First-principles data

Within r²SCAN+rVV10, C12H9BrClN3O3 [Cc] is found to have a ∂Eg/∂p of -107 meV/GPa, a theoretical dE_g/d ln V of 1.50 eV, a theoretical logarithmic volume derivative of the minimum direct bandgap of 1.50 eV and a bulk modulus of 14.0 GPa.
VNpSr2O6 [P2_1/c] was studied in r²SCAN, where its total magnetic moment per atom equals 0.40 μ_B/atom.
Cu2In2O5 [Pna21] was studied in r²SCAN, where its largest local spin moment inside an integration sphere equals 0.65 μB, its avg. spin splitting (VBM − 1 eV to VBM) equals 0.003 eV, its mean spin-splitting energy over the first 1 eV of the unoccupied bands equals 0.005 eV and its energy of the lowest competing magnetic order relative to the lowest altermagnetic order equals 0.9 meV per magnetic atom.
Ca2CrRhO6 [P21/c] was studied in r²SCAN+U, where its theoretical band-gap energy equals 0.00 eV.
PdK2Sb2 [Cmcm] was studied in r²SCAN+rVV10 shifted to the HSE06 gap, where its n∞ equals 3.21, its high-frequency relative permittivity equals 10.3, its refractive index at 589 nm equals 3.95, its Δn (long-wavelength limit) equals 0.395, its birefringence (λ = 589 nm) equals 1.495 and its photon energy hν at the 1 per micron onset of direct absorption equals 1.60 eV.
CdSb2H4F16 [P-1] was studied in r²SCAN+rVV10, where its EFG Vzz (Cd) equals -5.14 ×10²¹ V/m², its EFG asymmetry (Cd) equals 0.55, its EFG Vzz (Sb) equals -9.82 ×10²¹ V/m², its EFG asymmetry (Sb) equals 0.68, its magnitude of the Sb quadrupole coupling constant equals 129 MHz and its highest Sb NQR frequency equals 36.0 MHz.
In2Ni9Sm [P4/mbm] was studied in r²SCAN, where its DOS at EF equals 0.77 per eV per atom.
CsN2H5 [Pnma] was studied in r²SCAN, where its effective mass of holes in the b direction equals 3.2 m_0, its c-axis hole effective mass equals 13 m_0 and its hole effective mass along the a axis equals 30 m_0.
Mn6O11F [Amm2] was studied in r²SCAN+U, where its elastic constant C44 equals 36.9 GPa, its elastic constant C55 equals 114 GPa and its elastic constant C66 equals 135 GPa.
Within r²SCAN, ThPb3Na2Se6 [C2/m] is found to have a r2SCAN gap without SOC of 2.09 eV.
Sr3Ga8Ti3O20 [P-1] was studied in r²SCAN+U, where its elastic constant C44 equals 45.5 GPa, its elastic constant C55 equals 50.2 GPa, its elastic constant C66 equals 49.6 GPa, its elastic constant C14 equals -8.8 GPa, its elastic constant C15 equals -17.0 GPa and its elastic constant C16 equals -10.5 GPa.
Within HSE, Li3Y3TiS8 [R-3m] is found to have a theoretical band-gap energy of 2.12 eV.
IrFeCa [Imma] was studied in r²SCAN, where its theoretical Eg^SOC equals 0.00 eV.
Pu3BaCs4O12 [R-3] was studied in r²SCAN+U, where its total magnetic moment per atom equals 0.00 μ_B/atom.
Within r²SCAN, TlSbF4 [P2_1/c] is found to have an elastic constant C46 of -2.0 GPa.
Pt3Fe2V3 [Immm] was studied in r²SCAN, where its mean Bader atomic volume of vanadium equals 10.1 Å3, its mean Bader atomic volume of iron equals 11.6 Å3 and its mean Bader atomic volume of platinum equals 19.4 Å3.
Within r²SCAN+rVV10, Bi2CaSb [P4/mmm] is found to have an interband imaginary permittivity ε″ at 3 eV of 8.2 and an interband imaginary permittivity ε″ at 5 eV of 5.2.
Pd4TiZrHfP4 [Pm] was studied in r²SCAN, where its EFG Vzz (Hf) equals 10.6 ×10²¹ V/m², its EFG asymmetry (Hf) equals 0.71, its magnitude of the Hf quadrupole coupling constant equals 862 MHz, its highest Hf NQR frequency equals 175 MHz, its EFG Vzz (Zr) equals -2.83 ×10²¹ V/m² and its EFG asymmetry (Zr) equals 0.32.
Within r²SCAN+rVV10, HgAuAsS3 [Cc] is found to have a theoretical lowest direct energy gap with spin–orbit effects of 1.59 eV.
Ga2Pt2MgSc [P-3m1] was studied in r²SCAN, where its volume equals 16.7 Å³ per atom.
U2SmK3S6 [C2/m] was studied in r²SCAN+rVV10 (remark: 4f levels left out), where its net moment of the non-4f electrons equals 6 μB per formula unit, its non-4f contribution to the magnetisation equals 0.22 T and its percent spin polarization at the Fermi level excluding 4f moments equals 100.
ZnIr5Mo4 [P4/mmm] was studied in r²SCAN, where its Mo 4d electron count per atom (filled states) equals 5.2, its mean energy of the filled molybdenum 4d states measured from the Fermi level equals -3.04 eV, its Ir 5d electron count per atom (filled states) equals 7.9, its mean energy of the filled iridium 5d states measured from the Fermi level equals -3.37 eV, its Zn 3d electron count per atom (filled states) equals 9.9 and its mean energy of the filled zinc 3d states measured from the Fermi level equals -7.25 eV.
Within r²SCAN, Co2Se3 [P-31c] is found to have a total magnetic moment per atom of 0.00 μ_B/atom.
Fe2PdAu [P4/mmm] was studied in r²SCAN, where its interband imaginary permittivity ε″ at 0.5 eV equals 81, its interband imaginary permittivity ε″ at 0.75 eV equals 43, its interband imaginary permittivity ε″ at 1 eV equals 39, its interband imaginary permittivity ε″ at 1.25 eV equals 30, its interband imaginary permittivity ε″ at 1.5 eV equals 25 and its interband imaginary permittivity ε″ at 2 eV equals 16.